First-principles data

* CuCd(OH)Cl$_{2}$ (P-3m1): HSE06 hybrid DFT calculated band gap 1.6 eV
* InSbO$_{3}$ (R-3): rev-vdW-DF2 calculated band gap 2.9 eV
* Ag$_{4}$HgGe$_{2}$S$_{7}$ (Cc): DD-RSH-CAM with spin-orbit coupling calculated band gap 2.0 eV
* Bi3ScTa12O36 (Pm): r²SCANh calculated band gap 4.2 eV
* arsenolite (As$_{4}$O$_{6}$) (Fd-3m): evGW0 calculated band gap 6.9 eV [experimental value: band gap = 4.0 eV (senarmontite type)]
* pyrochlore TlNbO$_{3}$: HSE06 hybrid DFT calculated band gap 1.0 eV
* Ba$_{2}$CaZrH$_{2}$O$_{4}$ (P4/mbm): HSEsol calculated band gap 4.1 eV
* Hf$_{3}$O$_{3}$N$_{2}$ (Cmc2$_{1}$): HSE06 hybrid DFT calculated band gap 4.6 eV
* BaGe$_{2}$Se$_{5}$ (Fd-3m): HSE06 hybrid DFT calculated band gap 2.4 eV
* As$_{2}$S$_{3}$ (P6$_{3}$cm): G0W0 with spin-orbit coupling calculated band gap 2.7 eV [experimental value: As2S3 (amorphous): optical gap = 2.32 eV (Tauc plot)]
* AlSbSiO$_{6}$ (P4$_{2}$nm): r2SCAN meta-GGA calculated band gap 3.5 eV
* LiSrYbAlSbSe$_{2}$ (P6$_{3}$/mmc): HSE06 hybrid DFT calculated band gap 1.4 eV